DFT results

Crystal, Symmetry, Case, Functional, Result
VSn4S6Se4, P3m1, -, r²SCAN+D3(BJ), net magnetization 0.1 μB per atom
Al5FeMn2, #38, -, PBEsol+DMFT, highest long-lived on-site d-electron moment in the paramagnetic (PM) phase 2.287 Bohr magnetons; highest instantaneous on-site magnetic moment of the d electrons 2.755 Bohr magnetons
Bi3SbS3, #11, +2% isotropic strain within the (100) plane, DFT (LDA), directionally averaged hole effective mass (harmonic mean) 0.341 m0
Mn4N, #221, +0.8% uniaxial deformation along [111], hybrid DFT (HSE06), calculated electronic band gap 0.0 eV